Ca2MnVO7 (space group Cm)
functional: r2SCAN+U
largest local spin moment inside an integration sphere: 1.50 μ_B

hexagonal Re₅Tb₁₂C₁₅ (space group P6̄2m)
functional: r²SCAN
D(E_F): 0.26 per eV per atom

orthorhombic CdPb₃Cl₈ (space group C222)
functional: r2SCAN+rVV10
calculated VBM–CBM gap: 3.2 eV

triclinic C₂₄H₃₀N₂O₆ (space group P1)
functional: r2SCAN+rVV10 shifted to the HSE06 gap
RI (long-wavelength limit): 1.70
electronic part of the relative permittivity (ε_el): 2.89
refractive index n (λ = 589 nm): 1.74
Δn (long-wavelength limit): 0.148
589 nm birefringence: 0.183
Abbe coefficient: 22

Mo5Cr (space group Cmmm)
functional: r²SCAN
mean Bader charge on molybdenum atoms: -0.05 e
mean Bader charge on chromium atoms: 0.25 e

tetragonal Ga₂CrTi₅ (space group P4̄m2)
functional: r²SCAN
smallest titanium–titanium separation d_min: 2.49 Å
closest Ti–Cr contact distance: 2.52 Å
closest Ti–Ga contact distance: 2.79 Å

triclinic AuPb₂I₇ (space group P1̄)
functional: r2SCAN+rVV10
electron band mass: 0.74 m₀

orthorhombic RuMn₃V₄ (space group Pmmm)
functional: r²SCAN
formation energy per atom: -0.3 eV atom⁻¹

orthorhombic PdCa₅ (space group Pmma)
functional: r²SCAN
spectral width of the hyperbolic regime: 0.00 eV
average interband contribution to Im(ε) in the 800–2500 nm range: 29

Ti4Rh3Pt2 (space group C2/m)
functional: r²SCAN
C46: 18.7 GPa

orthorhombic NiAg₂F₄ (space group Pbam)
functional: r2SCAN+U
C44: 17.5 GPa
C55: 15.3 GPa
C66: 22.2 GPa

hexagonal PuLaCl₆ (space group P6̄)
functional: r2SCAN+rVV10
electron DOS effective mass: 8.9 m₀
N_C (300 K): 6.6e+20 cm^-3
separation between the lowest conduction band and the next one of the same spin: 0.09 eV
spin splitting between the conduction band edges: 1.63 eV
hole eff. mass: 41 m₀
hole DOS effective mass: 14 m₀